Computed values

HNMe2 adsorbed on amorphous HfO2 with 6.7 OH per nm², coverage 0.84 per nm², intact / r²SCAN+rVV10 (remark: one small patch, and a learned potential made the glass) / shortest bond from adsorbate N to surface Hf 2.43 Å / largest change in C-N bond length on adsorption 0.021 Å
adsorbed NHN on Hf/N-terminated HfN(100) / rev-vdW-DF2 (remark: the program warned about an electronic state) / shortest N–Hf bond length between adsorbate and surface 2.00 Å / N–N bond length in the adsorbate 1.33 Å / r(N–H) within the adsorbate 1.03 Å
NH2 adsorbed on the Si-terminated HfSi(210) surface (b < c < a) / rev-vdW-DF2 / shortest N–Hf bond length between adsorbate and surface 2.24 Å / maximum N–H bond distance in the adsorbate 1.03 Å